Simulation summary

formula & symmetry & system & functional & remark & principal ⁸⁷Sr hyperfine value (smallest in size) [MHz] & principal ⁸⁷Sr hyperfine value (middle in size) [MHz] & principal ⁸⁷Sr hyperfine value (largest in size) [MHz] \\
\hline
HfZrO4 & Pc & N on O's site next to Sr on Hf's site, polar orthorhombic phase, Hf and Zr in alternate (001) planes, charge 0, spin 1/2, on the O site with 2 Hf and 1 Zr at a mean 2.11 Å, about C1 symmetry, nucleus: Sr with 7 O at 2.34 to 2.93 Å and 1 N at 2.70 Å, part of the defect, 2.7 Å from the atom with the most spin & hybrid DFT (HSE06) & the isotropic part lacks core polarization & 0.07 & 0.92 & 1.14 \\